DFT results

hybrid DFT (HSE06) gives the (101) surface of Co2CuAl3 (P4/mmm) (5.4 Å film) a theoretical band gap of 0.00 eV.
hybrid DFT (HSE06) predicts that Sr2SbSnP (P21/m) has a theoretical band gap of 0.88 eV.
hybrid DFT (HSE06) predicts that CdSnZnO3 (P2_1/m, no. 11) has a theoretical band gap of 1.67 eV.
r²SCAN+SOC predicts that HfTiV3Mo2 (C2/m, no. 12) has a theoretical band gap of 0.00 eV.
DFT (r2SCAN) gives K2PdTe2 (100) (Immm, no. 71) (6.0 Å thick) a theoretical band gap of 0.00 eV.
vdW-DF predicts that Hf2TeSeH2I2 (Pm, no. 6) has a theoretical band gap of 1.63 eV.
HISS gives ordered Cr3Sn0.75Si0.25 (Fm-3, no. 202) a theoretical band gap of 0.00 eV.
HISS predicts that a 2D sheet of ordered Hf0.5Zr0.5SSe (Pm, no. 6) (layer number N = 1) has a theoretical band gap of 1.84 eV.
hybrid DFT (HSE06) gives Ti4NiZn (101) (P4/mmm, no. 123) (11.4 Å thick) a theoretical band gap of 0.00 eV.
hybrid DFT (HSE06) predicts that a film, in (110) orientation, of CaLaPdAu (approx. thickness 10 Å, Ag instead of the outermost Au) has a theoretical band gap of 0.00 eV.
GAM gives CsHgBrI2 (P2_1/m, no. 11) a theoretical band gap of 2.01 eV.
DFT (PBEsol) predicts that ZrRhCuSi2 (F222, no. 22) has a theoretical band gap of 0.00 eV.
hybrid DFT (HSE06) predicts that a film, in (11-20) orientation, of PdSnSe2 (thickness t ≈ 8 Å (ordered-cell indices), Fe substitution at the outermost Sn sites) has a theoretical band gap of 0.00 eV.
r²SCAN+rVV10 predicts that ordered WMn2Ge0.5Si0.5 (P4/mmm, no. 123) has a theoretical band gap of 0.00 eV.
WC predicts that Ir3InAl2 (110) (P4/mmm, no. 123) (4.2 Å thick) has a theoretical band gap of 0.00 eV.
HISS gives a 2D sheet of ordered PtS0.75Se1.25 (Cm, no. 8) (layer number N = 1) a theoretical band gap of 2.44 eV.